{"compound": "Cd3HgZn2Te6", "space_group": "P3m1, no. 156", "system": "pressure: 6 GPa", "method": "GGA-PBE", "volumetric strain [%]": -11.45}
{"compound": "PtGeSTe", "space_group": "R3m", "method": "GGA-PBEsol", "lowest zone-center optical phonon frequency (negative if imaginary) [1/cm]": 93.44}
{"compound": "RbCuFeF5", "space_group": "Imma, no. 74", "method": "PBE+U", "V/N [Å3/atom]": 16}
{"compound": "Ti2IrCo2Al", "space_group": "Amm2, no. 38", "system": "+0.75% (100) biaxial strain", "method": "GGA-PBEsol", "mean density of states in a window of roughly ±0.2 eV centred on EF [states/eV per atom]": 0.747, "E_strained − E_unstrained [meV atom⁻¹]": 0.896, "average in-plane normal stress (+ tensile, − compressive) [GPa]": 1.710}
{"compound": "Fe4Co3Pt", "space_group": "P4/mmm", "system": "on the lattice of Fe4Co3Ni", "method": "LAK", "mean density of states in a window of roughly ±0.2 eV centred on EF [states/eV per atom]": 0.611, "spin polarisation near the Fermi level [%]": -61.02, "maximum site-projected spin moment [μB]": 3.102}
{"compound": "ordered In0.5Ga0.25Al0.25As", "space_group": "R3m, no. 160", "system": "-2.25% [0001] uniaxial strain, lateral dimensions fixed", "method": "PBEsol+D3", "calculated lowest direct band-gap energy E_dir [eV]": 0.162}
{"compound": "Li2ZnSnSe4", "space_group": "I-4", "system": "+2% biaxial strain in the (001) plane", "method": "optB88-vdW", "average electron effective mass [m₀]": 0.26}
{"compound": "ordered K0.5Li0.5Se", "space_group": "P63/mmc, no. 194", "method": "GGA-PBEsol", "ΔEf [eV/atom]": -0.8}
{"compound": "VTaNbC3", "space_group": "C2/m, no. 12", "system": "C2/m-type order, 67% pairs of dissimilar atoms", "method": "r²SCAN", "mean density of states in a window of roughly ±0.4 eV centred on EF [states/eV per atom]": 0.377}
{"compound": "Li2GeTeO6", "space_group": "R3, no. 146", "system": "-1% (11-20) biaxial strain", "method": "PBE+D3(BJ)", "average electron effective mass [m₀]": 0.54}
{"compound": "InAl2N3", "space_group": "Cmc21, no. 36", "method": "GGA-PBEsol", "average electron effective mass [m₀]": 0.23}
{"compound": "RhPd", "space_group": "P4/mmm, no. 123", "system": "-1.2% uniaxial strain parallel to [110]", "method": "GGA-PBE", "calculated band-gap energy [eV]": 0.0}